{"formula": "TbReCo", "sg": "Imma", "xc": "PBEsol, quasi-harmonic to first order", "mean linear thermal expansivity at 300 K calculated with the PBEsol functional [10⁻⁶/K]": 6.9, "linear thermal expansivity α averaged from 300 K to 1000 K using the PBEsol functional [10⁻⁶/K]": 7.0, "mode-averaged Grüneisen parameter at 300 K calculated with the PBEsol functional": 1.36, "PBEsol temperature derivative of pressure at constant volume at 300 K [MPa/K]": 3.38}